Relaxed structures from a DFT study of interstitial H near the interface of HfO2 on In-terminated InAs(001)

They can include metastable forms and reference structures, such as a clean host or a free molecule. Learned potentials proposed many of the starting structures, and made any amorphous part.

A periodic cell (As40H3Hf42In48O95, charge +1), relaxed in r2SCAN:
228
Lattice="12.2171 0 0 0 12.2171 0 -0.5656 0.4822 28.2393" pbc="T T T"
O 0.86 0.738 0.042
In 12.022 2.759 0.233
In 5.895 3.259 0.194
In 8.628 6.885 0.403
In 9.296 11.901 0.442
In 2.862 0.122 0.702
In 2.776 6.517 0.748
As 10.677 7.966 1.602
As 1.218 4.626 1.692
As 7.378 4.895 1.695
As 10.369 1.614 1.85
As 7.365 10.781 1.78
As 4.571 1.674 1.914
As 4.539 8.031 1.859
As 1.315 10.694 2.014
In 2.894 3.233 3.226
In 11.931 6.227 3.18
In 9.04 9.29 3.237
In 8.852 3.293 3.253
In 5.918 6.342 3.346
In 5.986 0.11 3.415
In 12.01 0.13 3.35
In 2.899 9.275 3.489
As 1.367 1.702 4.8
As 10.473 4.72 4.789
As 4.352 4.784 4.813
As 1.284 7.676 4.832
As 7.505 7.824 4.847
As 7.458 1.719 4.887
As 10.457 10.84 4.867
As 4.425 10.857 4.951
In 5.84 3.224 6.327
In 12.041 3.211 6.313
In 9.011 6.266 6.327
In 12.022 9.283 6.329
In 2.838 0.176 6.379
In 8.972 0.163 6.4
In 2.818 6.219 6.388
In 5.984 9.341 6.399
As 7.472 4.702 7.829
As 4.333 1.727 7.913
As 10.557 1.666 7.877
As 1.26 4.763 7.942
As 4.379 7.797 7.873
As 10.5 7.779 7.902
As 1.368 10.775 7.876
As 7.484 10.845 7.979
In 6.241 6.532 9.181
In 5.859 0.164 9.389
In 2.72 3.168 9.422
In 9.049 3.227 9.358
In 12.025 12.271 9.378
In 12.005 6.33 9.507
In 2.89 9.297 9.481
In 9.036 9.289 9.49
H 4.58 5.745 10.29
As 7.459 1.719 10.788
As 1.228 1.628 10.934
As 10.422 4.803 10.972
As 10.642 10.717 11.005
As 4.415 10.83 10.973
As 1.33 7.839 11.072
As 7.448 7.821 11.086
As 4.061 4.642 11.223
In 8.904 12.244 12.204
In 6.07 3.303 12.349
In 11.897 3.179 12.41
In 2.822 12.36 12.402
In 8.943 6.264 12.63
In 5.921 9.384 12.631
In 2.656 6.357 12.798
In -0.018 9.381 12.792
As 4.507 1.695 13.667
As 10.186 1.676 13.741
As 7.729 10.769 13.97
As 1.191 4.54 14.092
As 7.353 4.716 14.162
As 10.584 7.657 14.183
As 4.271 7.969 14.198
As 1.501 11.087 14.268
In 6.008 12.356 15.118
In 11.781 0.439 15.34
In 3.108 3.159 15.272
In 8.511 2.71 15.526
In 11.483 5.539 15.545
In 5.587 6.119 15.506
In 9.453 9.354 15.834
In 3.221 9.75 15.968
O 11.067 10.79 16.05
O 3.905 4.93 16.058
O 10.037 4.135 16.154
O 5.141 10.827 16.224
O 6.687 1.708 16.437
O 2.732 1.689 16.62
O -0.144 2.019 16.782
H 8.118 9.333 16.921
O 9.437 1.678 17.191
O 1.56 9.258 17.316
O 5.608 6.352 17.65
O 10.856 8.365 17.552
O 11.773 5.373 17.698
O 8.421 6.55 17.659
Hf 10.701 3.223 17.846
O 4.126 9.065 17.816
Hf -0.259 10.133 17.752
Hf 1.45 1.696 18.029
Hf 3.855 5.309 18.077
Hf 5.678 10.376 18.183
Hf 5.835 1.831 18.279
O 4.688 3.375 18.286
O 0.775 11.948 18.281
O 2.27 3.929 18.546
Hf 10.223 6.72 18.516
O 7.526 11.406 18.531
O 4.904 12.3 18.49
O 10.109 10.89 18.619
O 2.283 6.552 18.698
Hf 9.077 0.496 18.814
Hf 7.065 6.815 19.007
O 6.899 8.893 19.017
Hf 2.575 8.684 19.093
O 0.106 3.091 19.207
O 9.743 4.607 19.162
O 7.554 2.043 19.264
Hf 0.759 5.168 19.448
O 10.023 2.134 19.65
O 2.592 1.302 19.682
O 0.456 9.62 19.682
Hf 8.629 9.966 19.738
O 2.888 10.608 19.746
O 9.016 7.787 19.867
O 4.356 5.127 20.046
O 11.752 6.879 19.971
O 7.224 5.08 20.078
Hf 3.462 3.232 20.233
O 4.332 7.92 20.18
O 5.325 10.469 20.241
Hf 8.459 3.512 20.332
O 5.046 1.915 20.413
Hf 1.215 11.505 20.419
Hf 4.23 12.143 20.456
O 11.721 12.53 20.567
O 8.989 11.857 20.754
O 2.135 4.92 20.99
Hf 11.534 2.382 21.111
O 1.836 7.87 21.117
O 10.218 9.542 21.245
Hf -0.063 8.423 21.28
O -0.297 4.551 21.385
Hf 3.458 6.52 21.418
O 6.872 7.311 21.471
Hf 5.61 8.916 21.493
O 7.667 9.774 21.699
O 1.228 2.533 21.823
O 2.643 12.176 21.83
O 5.8 12.366 21.892
O 9.722 3.241 21.995
O 6.971 3.297 22.03
O 8.874 5.858 22.039
Hf 8.87 7.962 22.019
Hf 10.565 11.519 22.091
O 0.399 10.463 22.17
O 3.725 2.929 22.273
Hf 6.897 5.316 22.335
O 4.992 5.618 22.514
Hf 5.504 1.978 22.593
O 11.19 1.171 22.713
O 10.851 7.449 22.651
Hf 10.559 5.107 22.808
O 4.224 8.07 22.772
Hf 1.413 4.477 22.887
Hf 2.316 1.466 23.223
O 5.579 10.123 23.223
Hf 7.149 11.423 23.151
O 2.728 5.891 23.319
O 9.031 12.271 23.416
O 0.084 5.653 23.831
Hf 9.836 1.959 23.979
O 8.599 8.066 23.978
O 10.839 10.633 24.047
O 4.081 1.069 24.093
O 6.691 1.073 24.082
O 11.105 3.522 24.123
O 1.885 3.171 24.321
O 6.854 5.361 24.348
O 1.019 0.435 24.353
Hf 4.527 6.153 24.432
Hf 0.726 10.6 24.375
Hf 4.265 9.268 24.55
O 9.828 5.745 24.678
O 0.382 8.594 24.69
O 2.745 10.592 24.713
Hf 10.59 7.837 24.808
O 8.384 3.04 24.878
O 7.754 10.545 24.952
O 5.76 7.828 25.061
O 3.192 7.663 25.252
O 4.139 4.546 25.425
O 10.632 0.963 25.529
Hf 11.588 4.821 25.713
Hf 7.473 8.598 25.718
Hf 9.606 11.216 25.651
Hf 7.002 1.837 25.94
Hf 8.256 4.886 25.88
O 9.707 9.146 26.043
O 5.059 10.451 26.043
Hf 3.919 12.262 25.99
Hf 1.354 7.382 26.093
O 1.377 5.351 26.18
Hf 0.334 1.011 26.293
Hf 2.536 3.677 26.293
O 11.529 6.83 26.253
O 0.222 11.116 26.321
O 2.426 1.444 26.514
O 8.213 0.499 26.639
O 0.271 3.134 26.566
O 8.102 6.771 26.607
O 5.276 1.282 26.689
O 6.91 3.654 26.962
O 10.034 4.344 26.963
H 2.914 6.726 27.396
O 1.024 8.457 27.74
O 6.929 8.91 27.663
O 10.085 11.187 27.666
O 3.509 11.488 27.848
O 3.369 4.079 27.994
In -0.403 10.017 28.16
In 5.18 10.111 28.204

A periodic cell (As40H3Hf42In48O95, charge +1), relaxed in r2SCAN:
228
Lattice="12.2171 0 0 0 12.2171 0 -0.5656 0.4822 28.2393" pbc="T T T"
O 0.855 0.73 0.042
In 12.02 2.752 0.234
In 5.894 3.251 0.193
In 8.621 6.873 0.403
In 9.296 11.898 0.443
In 2.861 0.115 0.693
In 2.765 6.51 0.753
As 10.686 7.946 1.582
As 1.211 4.615 1.702
As 7.377 4.882 1.697
As 7.365 10.775 1.782
As 10.371 1.607 1.856
As 4.572 1.658 1.907
As 4.535 8.023 1.858
As 1.316 10.689 2.011
In 2.899 3.214 3.218
In 11.904 6.208 3.185
In 9.065 9.283 3.209
In 8.855 3.284 3.261
In 5.904 6.326 3.341
In 5.979 0.1 3.419
In 12.015 0.124 3.353
In 2.903 9.275 3.485
As 1.368 1.695 4.806
As 10.452 4.716 4.816
As 4.357 4.752 4.812
As 1.262 7.682 4.812
As 7.545 7.796 4.801
As 7.454 1.71 4.886
As 10.455 10.834 4.865
As 4.426 10.842 4.967
In 12.037 3.202 6.321
In 2.744 6.163 6.332
In 11.985 9.251 6.33
In 6.085 9.352 6.334
In 2.868 0.198 6.387
In 8.969 0.159 6.4
In 5.879 3.23 6.356
In 8.964 6.24 6.372
As 4.61 7.562 7.659
As 4.335 1.748 7.923
As 10.524 1.684 7.88
As 7.41 4.744 7.901
As 10.471 7.773 7.909
As 1.305 10.828 7.85
As 1.259 4.736 7.963
As 7.49 10.842 7.989
H 3.782 8.552 8.478
In 5.859 0.179 9.375
In 8.991 3.228 9.357
In 11.985 12.331 9.402
In 2.811 3.244 9.485
In 5.943 6.224 9.528
In 11.959 6.294 9.485
In 9.005 9.263 9.515
In 2.523 9.611 9.81
As 7.438 1.708 10.82
As 1.264 1.66 10.926
As 4.284 4.831 11.028
As 10.395 4.785 10.982
As 10.642 10.706 11.008
As 4.452 10.847 11.02
As 1.246 7.778 11.136
As 7.412 7.786 11.061
In 8.914 12.245 12.21
In 5.981 3.307 12.332
In 11.911 3.186 12.407
In 2.823 12.391 12.438
In 8.904 6.262 12.632
In 2.803 6.323 12.71
In 5.966 9.333 12.667
In -0.077 9.363 12.857
As 4.51 1.685 13.711
As 10.202 1.679 13.74
As 1.236 4.572 14.039
As 7.747 10.771 13.982
As 7.331 4.683 14.149
As 10.541 7.635 14.211
As 4.286 7.96 14.213
As 1.497 11.073 14.27
In 6.022 12.343 15.133
In 11.784 0.433 15.341
In 3.092 3.168 15.274
In 8.518 2.714 15.521
In 11.519 5.527 15.534
In 5.601 6.1 15.515
In 9.443 9.355 15.856
In 3.223 9.743 15.974
O 10.062 4.13 16.142
O 3.905 4.928 16.068
O 11.067 10.783 16.051
O 5.145 10.812 16.23
O 6.694 1.7 16.448
O 2.728 1.695 16.625
O -0.142 2.011 16.786
H 8.11 9.336 16.946
O 9.435 1.681 17.192
O 1.56 9.252 17.319
O 10.855 8.366 17.558
O 11.783 5.37 17.695
O 5.614 6.345 17.658
O 8.424 6.547 17.66
Hf 10.705 3.221 17.842
O 4.126 9.056 17.821
Hf -0.255 10.132 17.756
Hf 1.45 1.693 18.036
Hf 3.86 5.305 18.083
Hf 5.68 10.368 18.189
Hf 5.837 1.826 18.282
O 4.692 3.371 18.294
O 0.778 11.942 18.284
Hf 10.228 6.715 18.512
O 7.527 11.4 18.537
O 4.905 12.294 18.494
O 2.273 3.925 18.552
O 10.111 10.89 18.619
O 2.285 6.547 18.704
Hf 9.077 0.495 18.814
Hf 7.071 6.809 19.013
O 6.897 8.886 19.03
Hf 2.575 8.678 19.097
O 0.107 3.088 19.209
O 9.745 4.602 19.158
O 7.555 2.036 19.27
Hf 0.761 5.163 19.451
O 2.593 1.295 19.687
O 10.026 2.129 19.651
O 0.457 9.615 19.685
Hf 8.632 9.962 19.739
O 2.889 10.603 19.749
O 9.02 7.78 19.868
O 11.753 6.873 19.972
O 4.358 5.122 20.054
O 7.228 5.074 20.081
Hf 3.466 3.228 20.237
O 4.332 7.915 20.185
O 5.324 10.464 20.246
Hf 8.463 3.506 20.332
O 5.047 1.909 20.419
Hf 1.217 11.499 20.423
Hf 4.231 12.138 20.46
O 11.724 12.526 20.57
O 8.992 11.852 20.755
O 2.136 4.915 20.995
Hf 11.536 2.377 21.112
O 1.836 7.863 21.122
O 10.22 9.537 21.246
Hf -0.063 8.416 21.281
O -0.295 4.545 21.388
Hf 3.459 6.515 21.423
O 6.875 7.304 21.473
Hf 5.612 8.91 21.495
O 7.67 9.768 21.702
O 1.229 2.528 21.826
O 2.644 12.17 21.834
O 5.802 12.359 21.896
O 9.724 3.235 21.997
O 6.974 3.291 22.032
O 8.876 5.852 22.043
Hf 8.872 7.956 22.02
Hf 10.566 11.514 22.093
O 0.4 10.457 22.173
O 3.727 2.924 22.278
Hf 6.899 5.309 22.337
O 4.994 5.613 22.519
Hf 5.507 1.973 22.595
O 11.192 1.165 22.715
O 10.853 7.443 22.653
Hf 10.561 5.101 22.811
O 4.225 8.065 22.775
Hf 1.415 4.471 22.89
Hf 2.318 1.46 23.224
O 5.582 10.116 23.226
Hf 7.15 11.417 23.152
O 2.73 5.883 23.326
O 9.033 12.265 23.418
O 0.086 5.647 23.834
Hf 9.836 1.954 23.979
O 8.601 8.059 23.98
O 10.84 10.627 24.048
O 4.082 1.062 24.096
O 6.693 1.067 24.084
O 11.106 3.516 24.126
O 1.887 3.164 24.326
O 1.022 0.428 24.356
O 6.856 5.353 24.35
Hf 4.531 6.145 24.437
Hf 0.727 10.594 24.375
Hf 4.267 9.26 24.551
O 9.83 5.739 24.681
O 0.384 8.588 24.692
O 2.746 10.584 24.715
Hf 10.592 7.831 24.81
O 8.386 3.033 24.88
O 7.757 10.539 24.954
O 5.763 7.821 25.062
O 3.197 7.655 25.258
O 4.142 4.538 25.433
O 10.632 0.957 25.529
Hf 11.59 4.815 25.716
Hf 7.474 8.592 25.719
Hf 9.608 11.21 25.653
Hf 7.002 1.829 25.941
Hf 8.257 4.879 25.881
O 9.71 9.14 26.045
O 5.062 10.445 26.042
Hf 3.92 12.253 25.989
Hf 1.356 7.375 26.094
O 1.379 5.343 26.183
Hf 0.332 1.006 26.292
Hf 2.537 3.67 26.297
O 11.531 6.824 26.255
O 0.22 11.11 26.322
O 2.426 1.435 26.522
O 8.214 0.494 26.641
O 0.273 3.127 26.569
O 8.101 6.764 26.607
O 5.277 1.273 26.691
O 6.91 3.647 26.963
O 10.035 4.337 26.967
H 2.911 6.715 27.405
O 1.027 8.451 27.74
O 6.928 8.902 27.664
O 10.083 11.181 27.669
O 3.509 11.475 27.846
O 3.366 4.071 28
In -0.404 10.009 28.156
In 5.182 10.105 28.204

A periodic cell (As40H3Hf42In48O95, net moment 1 μB), relaxed in r2SCAN:
228
Lattice="12.2171 0 0 0 12.2171 0 -0.5656 0.4822 28.2393" pbc="T T T"
O 0.868 0.736 0.042
In 12.029 2.755 0.237
In 5.891 3.253 0.196
In 8.614 6.879 0.404
In 9.287 11.899 0.438
In 2.861 0.113 0.715
In 2.756 6.519 0.749
As 10.667 7.957 1.59
As 1.207 4.623 1.694
As 7.367 4.891 1.688
As 10.361 1.613 1.835
As 4.53 8.025 1.843
As 7.355 10.783 1.773
As 4.572 1.666 1.915
As 1.309 10.678 2.002
In 2.899 3.237 3.222
In 8.843 3.286 3.248
In 11.896 6.21 3.179
In 9.028 9.283 3.224
In 11.996 0.113 3.326
In 5.89 6.325 3.335
In 5.977 0.1 3.427
In 2.906 9.278 3.482
As 1.365 1.679 4.756
As 10.436 4.719 4.801
As 4.351 4.772 4.821
As 1.274 7.667 4.792
As 7.472 7.824 4.813
As 10.441 10.837 4.848
As 7.453 1.716 4.879
As 4.425 10.84 4.96
In 12.025 3.162 6.264
In 8.91 6.249 6.325
In 12.033 9.283 6.28
In 2.844 0.188 6.364
In 8.959 0.155 6.397
In 5.871 3.232 6.354
In 2.819 6.258 6.366
In 5.978 9.31 6.422
As 10.436 7.821 7.83
As 1.333 10.804 7.839
As 4.342 1.722 7.902
As 10.535 1.671 7.87
As 1.331 4.668 7.869
As 7.392 4.761 7.892
As 4.391 7.762 7.88
As 7.481 10.834 7.972
In 11.701 5.98 9.127
In 8.961 3.203 9.332
In 2.931 9.361 9.367
In 12.012 12.29 9.381
In 5.863 12.374 9.386
In 2.839 3.207 9.491
In 5.875 6.269 9.465
In 8.981 9.262 9.521
H 0.444 7.253 10.608
As 7.438 1.698 10.818
As 1.269 1.637 10.906
As 4.297 4.82 11.013
As 10.373 4.751 10.993
As 7.394 7.769 11.036
As 10.657 10.687 10.989
As 4.428 10.815 10.976
As 1.556 8.072 11.288
In 8.951 12.253 12.187
In 6.008 3.324 12.329
In 11.946 3.167 12.396
In 2.838 12.36 12.398
In 8.904 6.302 12.631
In 5.964 9.349 12.621
In 2.855 6.277 12.757
In -0.045 9.484 12.921
As 4.519 1.682 13.676
As 10.212 1.692 13.736
As 7.746 10.789 13.949
As 1.233 4.568 14.05
As 7.353 4.694 14.154
As 10.581 7.665 14.191
As 4.32 7.972 14.225
As 1.54 11.147 14.325
In 6.026 12.357 15.123
In 11.796 0.465 15.348
In 3.112 3.159 15.256
In 8.516 2.709 15.518
In 11.502 5.534 15.533
In 5.62 6.106 15.522
In 9.415 9.421 15.768
In 3.244 9.753 15.971
O 11.064 10.807 16.05
O 3.917 4.922 16.071
O 10.049 4.135 16.155
O 5.186 10.819 16.238
O 6.689 1.697 16.46
O 2.75 1.709 16.637
O -0.131 2.045 16.792
H 8.171 9.335 16.96
O 9.448 1.675 17.195
O 1.563 9.258 17.324
O 10.878 8.368 17.572
O 11.78 5.371 17.706
O 5.612 6.349 17.673
O 8.425 6.548 17.666
Hf -0.262 10.128 17.743
Hf 10.703 3.23 17.848
O 4.13 9.071 17.828
Hf 1.459 1.707 18.035
Hf 3.861 5.306 18.08
Hf 5.689 10.376 18.189
Hf 5.835 1.828 18.286
O 4.694 3.376 18.307
O 0.781 11.957 18.287
Hf 10.233 6.727 18.508
O 7.532 11.406 18.545
O 4.904 12.297 18.501
O 2.273 3.927 18.558
O 10.119 10.901 18.628
O 2.288 6.551 18.705
Hf 9.082 0.501 18.817
Hf 7.074 6.814 19.017
O 6.903 8.891 19.03
Hf 2.574 8.686 19.092
O 0.107 3.096 19.219
O 9.743 4.606 19.169
O 7.555 2.041 19.273
Hf 0.76 5.17 19.451
O 2.592 1.3 19.691
O 10.024 2.134 19.658
O 0.455 9.628 19.684
Hf 8.639 9.966 19.735
O 2.891 10.605 19.758
O 9.025 7.787 19.87
O 11.755 6.879 19.976
O 4.355 5.127 20.058
O 7.224 5.077 20.087
Hf 3.466 3.235 20.241
O 4.335 7.919 20.186
Hf 8.462 3.512 20.335
O 5.328 10.469 20.252
O 5.043 1.912 20.428
Hf 1.216 11.514 20.408
Hf 4.231 12.139 20.465
O 11.72 12.535 20.574
O 8.99 11.857 20.764
O 2.135 4.923 20.998
Hf 11.535 2.386 21.114
O 1.837 7.873 21.121
O 10.221 9.545 21.248
Hf -0.062 8.428 21.276
O -0.296 4.552 21.393
Hf 3.457 6.523 21.42
O 6.877 7.31 21.472
Hf 5.613 8.914 21.494
O 7.672 9.771 21.702
O 1.23 2.536 21.827
O 2.641 12.178 21.835
O 5.805 12.363 21.896
O 9.722 3.242 22.001
O 6.971 3.297 22.037
O 8.874 5.858 22.044
Hf 8.873 7.963 22.018
Hf 10.569 11.521 22.092
O 0.4 10.467 22.171
O 3.727 2.936 22.283
Hf 6.898 5.315 22.337
O 4.993 5.624 22.518
Hf 5.504 1.977 22.596
O 11.193 1.173 22.718
O 10.853 7.45 22.651
Hf 10.559 5.109 22.811
O 4.223 8.074 22.775
Hf 1.413 4.48 22.891
Hf 7.156 11.421 23.144
Hf 2.317 1.467 23.224
O 5.585 10.123 23.226
O 2.729 5.893 23.326
O 9.036 12.272 23.425
O 0.084 5.656 23.836
Hf 9.838 1.96 23.983
O 8.602 8.065 23.978
O 10.84 10.631 24.046
O 4.083 1.068 24.092
O 6.695 1.072 24.081
O 11.107 3.524 24.126
O 1.884 3.172 24.323
O 1.02 0.433 24.353
O 6.851 5.36 24.35
Hf 4.53 6.153 24.436
Hf 0.727 10.6 24.37
Hf 4.268 9.269 24.55
O 9.828 5.746 24.679
O 0.385 8.592 24.686
O 2.746 10.59 24.712
Hf 10.592 7.837 24.807
O 8.385 3.041 24.877
O 7.758 10.543 24.949
O 5.763 7.828 25.06
O 3.198 7.663 25.257
O 4.139 4.546 25.429
O 10.635 0.965 25.531
Hf 9.608 11.217 25.648
Hf 11.586 4.821 25.717
Hf 7.476 8.598 25.718
Hf 7.002 1.836 25.936
Hf 8.255 4.885 25.883
O 9.711 9.146 26.042
O 5.06 10.453 26.041
Hf 3.918 12.262 25.99
Hf 1.356 7.378 26.088
O 1.375 5.348 26.18
Hf 0.337 1.008 26.294
Hf 2.534 3.674 26.294
O 11.529 6.831 26.253
O 0.217 11.114 26.316
O 2.427 1.447 26.505
O 8.213 0.499 26.632
O 0.269 3.131 26.566
O 8.101 6.771 26.604
O 5.278 1.279 26.688
O 6.908 3.652 26.958
O 10.029 4.346 26.963
H 2.901 6.722 27.399
O 1.02 8.456 27.729
O 6.929 8.911 27.658
O 10.08 11.188 27.663
O 3.502 11.487 27.842
O 3.363 4.075 27.996
In -0.414 10.009 28.154
In 5.176 10.108 28.203

A periodic cell (As40H3Hf42In48O95, net moment 1 μB), relaxed in r2SCAN:
228
Lattice="12.2171 0 0 0 12.2171 0 -0.5656 0.4822 28.2393" pbc="T T T"
O 0.868 0.739 0.046
In 12.029 2.76 0.246
In 5.889 3.254 0.205
In 8.609 6.88 0.412
In 9.284 11.905 0.443
In 2.853 0.109 0.731
In 2.756 6.523 0.754
As 10.668 7.956 1.595
As 1.204 4.631 1.706
As 7.362 4.891 1.701
As 10.36 1.615 1.846
As 7.354 10.787 1.781
As 4.562 1.672 1.923
As 4.524 8.03 1.861
As 1.301 10.674 2.015
In 2.893 3.245 3.238
In 11.899 6.221 3.202
In 9.033 9.285 3.229
In 11.992 0.113 3.343
In 8.842 3.291 3.264
In 5.971 0.106 3.432
In 5.886 6.327 3.355
In 2.894 9.275 3.506
As 1.358 1.685 4.765
As 10.436 4.72 4.814
As 4.338 4.78 4.843
As 1.27 7.669 4.829
As 7.499 7.811 4.817
As 7.447 1.718 4.891
As 10.437 10.836 4.865
As 4.425 10.846 4.969
In 12.027 3.172 6.284
In 12.008 9.274 6.322
In 2.843 0.201 6.369
In 8.955 0.157 6.413
In 5.864 3.237 6.365
In 2.798 6.239 6.421
In 8.928 6.246 6.362
In 6 9.303 6.4
As 1.324 10.831 7.839
As 4.327 1.737 7.921
As 10.526 1.679 7.877
As 1.244 4.694 7.901
As 7.376 4.768 7.907
As 4.411 7.79 7.861
As 10.444 7.791 7.871
As 7.465 10.836 7.977
In 8.968 3.228 9.337
In 5.854 0.167 9.397
In 11.878 6.215 9.389
In 2.935 9.393 9.352
In 11.999 12.301 9.394
In 2.806 3.253 9.478
In 5.858 6.286 9.477
In 8.995 9.275 9.508
H 2.483 6.576 9.876
As 1.589 7.513 10.716
As 7.472 1.675 10.818
As 1.26 1.656 10.914
As 4.318 4.8 11.044
As 10.366 4.773 10.981
As 7.405 7.77 11.039
As 10.698 10.649 10.995
As 4.409 10.827 10.985
In 8.973 12.203 12.182
In 6.028 3.287 12.314
In 11.909 3.18 12.387
In 2.827 12.38 12.408
In 8.902 6.28 12.639
In 5.952 9.34 12.605
In 2.811 6.273 12.755
In 0.102 9.352 12.859
As 4.525 1.682 13.682
As 10.202 1.671 13.734
As 7.738 10.766 13.949
As 1.212 4.55 14.06
As 7.333 4.684 14.15
As 10.576 7.634 14.196
As 4.277 7.981 14.204
As 1.551 11.162 14.339
In 6.03 12.349 15.117
In 3.107 3.155 15.255
In 11.796 0.464 15.353
In 8.519 2.71 15.514
In 11.487 5.532 15.534
In 5.592 6.109 15.497
In 9.424 9.396 15.775
In 3.233 9.779 15.976
O 11.063 10.802 16.047
O 3.903 4.926 16.061
O 10.046 4.127 16.156
O 5.183 10.816 16.234
O 6.697 1.699 16.45
O 2.754 1.715 16.646
O -0.132 2.047 16.797
H 8.177 9.35 16.968
O 9.445 1.677 17.195
O 1.558 9.264 17.323
O 10.873 8.373 17.576
O 11.774 5.373 17.703
O 5.608 6.356 17.651
O 8.421 6.55 17.664
Hf -0.266 10.135 17.744
O 4.122 9.079 17.823
Hf 10.702 3.23 17.851
Hf 1.458 1.711 18.038
Hf 3.856 5.314 18.072
Hf 5.685 10.379 18.191
Hf 5.835 1.833 18.277
O 4.699 3.386 18.299
O 0.777 11.961 18.293
Hf 10.228 6.729 18.509
O 7.528 11.409 18.545
O 4.902 12.302 18.497
O 2.273 3.934 18.554
O 10.116 10.906 18.63
O 2.283 6.557 18.702
Hf 9.078 0.504 18.817
Hf 7.065 6.816 19.007
O 6.896 8.893 19.03
Hf 2.567 8.692 19.091
O 0.106 3.1 19.223
O 9.74 4.61 19.17
O 7.552 2.048 19.266
Hf 0.758 5.172 19.451
O 2.595 1.314 19.693
O 10.021 2.137 19.657
O 0.453 9.629 19.685
Hf 8.635 9.969 19.735
O 2.887 10.613 19.754
O 9.017 7.789 19.87
O 4.355 5.14 20.048
O 11.751 6.88 19.976
O 7.22 5.084 20.083
Hf 3.472 3.243 20.234
O 4.328 7.928 20.186
Hf 8.458 3.517 20.334
O 5.323 10.475 20.251
O 5.048 1.918 20.421
Hf 1.21 11.512 20.415
Hf 4.227 12.148 20.462
O 11.717 12.538 20.578
O 8.987 11.86 20.764
O 2.135 4.922 20.995
Hf 11.53 2.389 21.118
O 1.832 7.874 21.122
O 10.216 9.546 21.247
Hf -0.067 8.428 21.278
O -0.299 4.558 21.395
Hf 3.454 6.527 21.419
O 6.87 7.314 21.477
Hf 5.608 8.92 21.495
O 7.666 9.776 21.702
O 1.218 2.537 21.837
O 2.637 12.182 21.834
O 5.799 12.368 21.898
O 9.718 3.247 22
O 6.967 3.302 22.036
O 8.87 5.862 22.045
Hf 8.867 7.966 22.02
Hf 10.562 11.524 22.095
O 0.394 10.467 22.174
O 3.722 2.934 22.276
Hf 6.893 5.32 22.339
O 4.987 5.621 22.516
Hf 5.501 1.981 22.596
O 11.182 1.176 22.72
O 10.848 7.453 22.653
Hf 10.554 5.111 22.814
O 4.222 8.074 22.776
Hf 1.409 4.483 22.89
Hf 7.149 11.424 23.149
Hf 2.313 1.47 23.227
O 5.578 10.127 23.228
O 2.723 5.898 23.323
O 9.029 12.272 23.428
O 0.08 5.657 23.839
Hf 9.832 1.962 23.988
O 8.596 8.069 23.98
O 10.835 10.633 24.049
O 4.08 1.072 24.095
O 6.69 1.076 24.082
O 11.099 3.527 24.13
O 1.882 3.177 24.324
O 1.012 0.437 24.353
O 6.846 5.366 24.351
Hf 4.524 6.157 24.433
Hf 0.721 10.603 24.375
Hf 4.263 9.273 24.554
O 9.823 5.751 24.682
O 0.379 8.596 24.69
O 2.741 10.595 24.714
Hf 10.587 7.841 24.809
O 8.378 3.045 24.879
O 7.75 10.547 24.954
O 5.757 7.832 25.064
O 3.191 7.667 25.257
O 4.133 4.551 25.425
O 10.631 0.967 25.535
Hf 11.581 4.824 25.72
Hf 7.47 8.6 25.724
Hf 9.601 11.22 25.652
Hf 6.996 1.84 25.94
Hf 8.25 4.888 25.886
O 9.704 9.149 26.045
O 5.051 10.454 26.049
Hf 3.912 12.266 25.995
Hf 1.35 7.381 26.093
O 1.37 5.351 26.185
Hf 0.334 1.012 26.299
Hf 2.532 3.678 26.295
O 11.524 6.834 26.256
O 0.215 11.117 26.322
O 2.421 1.452 26.502
O 8.208 0.504 26.636
O 0.263 3.135 26.571
O 8.094 6.773 26.61
O 5.272 1.282 26.691
O 6.903 3.656 26.962
O 10.023 4.349 26.965
H 2.901 6.724 27.404
O 1.017 8.46 27.734
O 6.921 8.911 27.664
O 10.075 11.192 27.666
O 3.498 11.494 27.85
O 3.366 4.079 27.993
In -0.419 10.011 28.16
In 5.17 10.112 28.212
